Computed values

When a neutral P antisite on the As site (site 2 of 3) in In6N2PAs3 [P1] (cell size N_atoms = 24) is calculated with DFT-r2SCAN, the average displacement of first-nearest-neighbor atoms away from the defect site is -0.049 Å and the maximum host-atom displacement is 0.062 Å.
When RuNi2Cu2(10-11) [R-3m] (8.8 Å thin film) is calculated with r2SCAN+rVV10, the electronic density of states near the Fermi level (within about 0.2 eV) is 1.089 states/eV per atom.